Computed values

MS2 run on cubic Co4NbTi [F-43m, No. 216], superlattice period 1 + 1 finished: DOS within ~0.4 eV of E_F = 1.109 states/eV per atom, spin polarization P close to the Fermi level = 11.50 %, maximum local spin moment = 1.010 μ_B
r2SCAN run on BaCoRhAsP [C222], 1 + 1 superlattice finished: density = 6.847 g/cm^3, average nearest-neighbor distance ⟨d_NN⟩ = 2.506 angstrom, lattice parameter a = 5.512 angstrom, b = 12.91 angstrom, cell parameter along the c axis = 5.522 angstrom, mean bond length at the P site for 4-fold coordination = 2.270 angstrom
r2SCAN+D3(BJ) run on orthorhombic VHfW2S8 [Pmm2, No. 25], superlattice period 1 + 1 finished: formation energy from the elements = -1.08 eV per atom
r2SCAN+D3(BJ) run on tetragonal AgZr4 [I4/mmm, No. 139] finished: formation energy from the elements = -0.04 eV per atom
PBEsol run on monoclinic CuTiAu4 [C2/m, No. 12], superlattice period 2 + 2 finished: DOS within ~0.4 eV of E_F = 0.558 states/eV per atom
r2SCAN+D3(BJ) run on 1T-niobium(IV) sulfide finished: DOS within ~0.4 eV of E_F = 0.520 states/eV per atom
r2SCAN run on hexagonal ordered AgAl0.5Ga0.5O2 [P-6m2, No. 187], superlattice period 2 + 2 finished: average electron effective mass = 0.47 m_e
TPSS run on cubic NbSrO3 (remark: doubtful: it includes the strain energy of another functional's geometry) finished: formation energy from the elements = -2.90 eV per atom
rev-vdW-DF2 run on hexagonal Ir2Ru3Cu3 [P-6m2, No. 187], superlattice period 1 + 1 finished: calculated VBM–CBM gap = 0.00 eV
PBEsol run on monoclinic ordered Zr0.5Hf0.25Ti0.25Si [Pm, No. 6], superlattice period 1 + 1 finished: calculated VBM–CBM gap = 0.00 eV
PBEsol run on hexagonal Cd2Pd3Ni3 [P-6m2, No. 187], superlattice period 1 + 1 finished: volume per atom = 14.2 Å³/atom
AM05+U run on orthorhombic FeSrO2 [Cmcm, No. 63] finished: magnetic moment = 1.00 μB/atom